r2SCAN+rVV10 gives substitutional sulfur on the oxygen site (S_O) (2-fold site) in nickel(II) pyrovanadate [C2/m, #12] (1 in 21) a calculated largest E_g near the Fermi energy of 0.998 eV and a calculated highest occupied to lowest unoccupied eigenvalue gap of 0.998 eV.
r²SCAN gives cubic Laves phase ThOs₂ a N(E) within ~0.4 eV of E_F of 0.899 states/eV per atom.
HSE predicts that the (10-10) ScMnGe surface [P-62m, #189] (22.6 Å film) has a N(E) within ~0.2 eV of E_F of 0.428 states/eV per atom, an electron spin polarization in an energy window around E_F of -32.39 % and a maximum spin magnetic moment on a single atom of 4.015 μ_B.
r²SCAN gives Ga substituting for Zn in BeZnSi2As4 [I-4] (1 in 4) a cell length a of 5.473 Å, a unit-cell edge length c of 10.79 Å, a mean dopant–neighbour distance over the 4 closest atoms of 2.449 Å and a relative change in mean atomic volume of 0.017 %.
r²SCAN gives the (1 1 0) Ta₅Fe surface [P4/mmm, #123] (9.0 Å film) a magnetization M of 0.1 μB/atom.
GGA-PBEsol gives substitutional silicon on the germanium site (SiGe) in BaGaGe [P6₃/mmc, #194] (25% Si) a N(E) within ~0.4 eV of E_F of 0.482 states/eV per atom.
WC predicts that WVO₄ [Pbcn, #60] (remark: not the ground state; doubtful: it includes the strain energy of another functional's geometry) has a heat of formation of -2.3 eV/atom.
HSE gives AgZnIn [P3m1, #156] a N(E) within ~0.4 eV of E_F of 0.305 states/eV per atom.